First-principles data

[PET-MAD-S 1.6 (machine-learned potential)] Cu2As (space group P4/nmm), (001) surface, 5.9 Å film: surface energy = 0.7 J m-2
[DFT-PBEsol] Ca2O6PbTi (space group I4/m, No. 87): hole conductivity effective mass (directional harmonic mean) = 2.778 m_0
[DFT-r2SCAN] Os2Si2Th (space group I4/mmm, No. 139), Ru substitutional on Os, on 1 of 10 sublattice sites: mean density of states in a window of roughly ±0.4 eV centred on E_F = 0.447 states/eV per atom
[AM05] cuprite (cuprous oxide), Co substitutional on Cu, on 1 of 16 sublattice sites (remark: doubtful: it includes the strain energy of another functional's geometry): substitutional energy = 1.0 eV